Computed values

OH-decorated O vacancy near the interface of Si4O5N2 on an Si(001) substrate, 0.3 Å into the amorphous Si4O5N2 from interface 1 | r2SCAN (remark: one site in one model; a lower structure may be missing; its depth differs with its charge; the same calculation in HSE06 missed its lab check) | ε(0/-1) − E_VBM, Si: 0.67 eV
RuAl (Pm-3m), V migration by the vacancy mechanism, on Al's site, paired with a vacancy of Al | optB86b-vdW on r2SCAN geometries (remark: the same calculation in r2SCAN missed its lab check; a lower, disordered structure isn't counted; a lower path may be missing; the vacancy wasn't relaxed in its final electronic state) | extrinsic diffusion activation energy (fixed vacancy concentration): 3.45 eV
TiBr4* → TiBr3* + Br* on H-precovered, Al-terminated Al3Ti(110) (17.1 H/nm²), 1.4 nm² cell | harmonic transition-state theory on rev-vdW-DF2 (remark: this method missed its lab check on clean surfaces' barriers; the layer rearranges into a higher form than its reference, and a lower one may exist; the search may have missed a lower arrangement of the layer; any barrier to entering the layer is left out; may be too fast, as any rise to the separated fragments isn't counted) | log₁₀ of the reaction probability per gas-surface collision at 300 °C, without blocking by the layer: 0.0
SiH2I2* → SiH2I* + I* on the Si-terminated tetragonal MoSi2(112) surface with 1.8 C6H6/nm² preadsorbed, 1.65 nm² cell | RPBE//rev-vdW-DF2 | energy of the activated complex relative to the reactant in the gas phase: 0.65 eV
Si, pair made of a substitutional Sn dopant and a substitutional S dopant, in its lowest form at each charge | HSE06 | formation energy change ΔE_form at the VBM for defect charge +2 and a -1.5% hydrostatic change in cell volume: 105 meV | formation energy change ΔE_form at the VBM for defect charge +2 and a +1.5% hydrostatic change in cell volume: -104 meV | E_f(ε) − E_f(0) for charge state q = +2 with E_F at the VBM, biaxial strain ε = -2% in the (001) plane, most favorable orientation: 353 meV | E_f(ε) − E_f(0) for charge state q = +2 with E_F at the VBM, biaxial strain ε = +2% in the (001) plane, most favorable orientation: 148 meV | change in defect formation energy at -1% strain under uniaxial stress along [110] for charge state +2, most favorable orientation, Fermi level at the VBM: 186 meV | change in defect formation energy at +1% strain under uniaxial stress along [110] for charge state +2, most favorable orientation, Fermi level at the VBM: 35 meV
monoclinic (P21/c) Hf0.5Zr0.5O2 with Pr on 6.25% of the cation sites and compensating vacancies on 1.56% of the O sites, stress-free, one quasi-random Hf15Zr15Pr2O63 cell | r2SCAN+rVV10 (remark: not checked against measurements) | pseudocubic lattice parameter, shortest axis: 5.146 Å | intermediate axis length of the pseudocubic unit cell: 5.234 Å | max(a_pc, b_pc, c_pc): 5.306 Å
diffusion of the pair of substitutional Al and a vacancy on Si sites along the (011) twin boundary in C54 TiSi2, with a the shortest axis and c the longest | RPBE (remark: not checked against measurements) | activation energy for migration along [100]: 0.97 eV | activation energy for migration along [01-1]: 0.88 eV | minimum migration barrier over directions, relative to the bulk value: 0.17 eV | migration barrier in the easiest direction minus the bulk's, plus the segregation energy: -0.25 eV
diffusion of the pair of substitutional S and a vacancy on Si sites along the (110) twin boundary in MnP-type NiSi | PBEsol (remark: not checked against measurements) | energy change on moving the defect from bulk NiSi to the boundary (negative if energetically favourable): -0.92 eV
wurtzite GaN (P63mc), B on Ga's site next to Li on Ga's site, charge -1, C1 symmetry | r2SCAN | mean B–N distance (defect B to 4 N neighbours): 1.644 Å | mean Li–N distance (defect Li to 3 N neighbours): 1.965 Å | total magnetic moment (spin contribution): 1 Bohr magnetons
perovskite-phase CaTiO3 with Na occupying 1 of the Ca sites and Nb occupying 1 of the Ti sites in 8 formula units, one quasi-random cell, stress-free, space group P1, pseudocubic axes a ≤ b ≤ c, single domain at 0 K and fixed strain | r2SCAN+rVV10 with PBEsol's Born charges and ε∞ (remark: this method missed its lab check; the perovskite cell's tilts and polarity may come from its cation order; the cell is polar, so this may be a frozen ferroelectric's response; its force constants are noisier than usual; r2SCAN+rVV10 overestimates undoped CaTiO3's permittivity) | lowest principal static dielectric constant: 86.1 | median eigenvalue of the static permittivity tensor ε_s: 167 | static relative permittivity ε_r (maximum principal value): 346
am-Ga2O3, O atom (bonded to 3 Ga; 3.12 Å from the defect) (the lower in coupling of 2 such) at an O vacancy (charge +2; the missing O was bonded to 3 Ga; nearest metals Ga at 1.7 Å, Ga at 2.0 Å, Ga at 2.8 Å, Ga at 3.3 Å and Ga at 3.3 Å) | HSE06 on r2SCAN geometries (remark: such values missed their lab check; a learned potential made the glass; includes a lasting rearrangement of the glass) | ¹⁷O quadrupole coupling constant (C_Q): 4.00 MHz
AlN, pair made of a N-site vacancy and a B-on-Al substitution, charge +2, spin 1/2, about Cs symmetry, nucleus: Al with 4 N at 1.88 to 1.98 Å, 3.09 Å from the atom with the most spin | HSE06 | ²⁷Al C_Q: 4.50 MHz | quadrupole asymmetry parameter: 0.53 | net spin within the atom's Voronoi cell: 0.006 electrons | s-orbital spin population in the atom's PAW sphere: 0.001 electrons | N_p↑ − N_p↓ in the atom's PAW sphere: -0.001 electrons